Computed values

Calculations on Ag2Bi2O4Se2Zr in I4/mmm (+0.75% biaxial strain in the (001) plane) with r²SCAN yield a cell parameter a of 3.861 angstrom, a length of lattice vector c of 24.77 angstrom, a calculated density of 8.516 g/cm³, an avg. NN distance rNN of 2.465 angstrom, a shortest O nearest-neighbour distance of 2.292 angstrom and a d_max from O to its first coordination shell of 2.730 angstrom.
Calculations on Bi2Nb6Ni in P-62m with HISS yield an average volume per atom of 18.6 Å3/atom.
Calculations on Co2Sn4Zn in R-3m with AM05 yield a density of electronic states g(E) within roughly 0.2 eV on either side of the Fermi level of 0.511 states/eV per atom.
Calculations on Sc3In3Sb2Te4 in P-1 with GGA-PBEsol yield an average volume per atom of 27.9 Å3/atom.